First-principles data

With optB88-vdW, we obtain for AgPt5Si [P4/mmm] a N(E) within ~0.4 eV of EF of 0.730 states/eV per atom. Calculations on a neutral Sc vacancy defect (8-fold site) in Cu2HfSc3 [P4/mmm] (24-atom supercell) with DFT-PBEsol yield a N(E) within ~0.4 eV of EF of 0.981 states/eV per atom. With AM05, we obtain for Cr5V3 [Im-3m] (remark: doubtful: it includes the strain energy of another functional's geometry) an enthalpy of formation of -0.08 eV/atom. With r²SCAN+D3(BJ), we obtain for the (100) surface plane of Cu9Ca2Sr [C2/m] (d_slab = 8.4 Å) a surface energy per unit area of 1.29 J/m². Calculations on CuSc2S2Te2O14 [P-1] with DFT-PBEsol (remark: doubtful: a reported test of magnetic order or of stability may not show what is said of it) yield an effective mass of electrons of 3.03 m0. Calculations on the (010) surface plane of Cu7Co [P2_1/m] (d_slab = 6.2 Å) with DFT-r2SCAN (remark: doubtful: the result may have an error that comes from the set-up or the analysis) yield a largest atomic spin magnetic moment of 2.029 μ_B. Calculations on Al2CuCo2 [I4/mmm] with DFT-PBEsol yield a bulk elastic modulus of 158 GPa. With WC, we obtain for Zn3HgCd2Te6 [P31m] (remark: doubtful: it includes the strain energy of another functional's geometry) a CdZnTe2–HgZnTe2 mixing energy (P3m1 endmembers as reference) of 0.388 meV per atom.